Computed values

Q: What does PET-OMat, by classical dynamics give for Ti6Fe6Zn11O32 (space group R32, No. 155) (element: Zn, temperature: 1200, vacancies: 0) (remark: an upper limit)?
A: The log10 of the Zn tracer diffusivity D* (or its upper limit) from 1200 K MD simulations of the pristine crystal with a universal ML force field is -7.52 cm²/s and the log₁₀ σ_ion of Zn (value or upper limit, 1200 K, perfect crystal, uMLIP-MD) is -2.49 S/cm.